Computed values

With r2SCAN+rVV10, we obtain for tetragonal YPd5Si (space group P4/mmm, No. 123) a N(E) within ~0.2 eV of EF of 0.139 states/eV per atom.
With HSE06 hybrid DFT, we obtain for tetragonal La4SiGeS2 (space group I-4m2, No. 119) (remark: doubtful: the average over energy may be far from the value at the Fermi level itself, and can even change the other way) a N(E) within ~0.2 eV of EF of 0.171 states/eV per atom.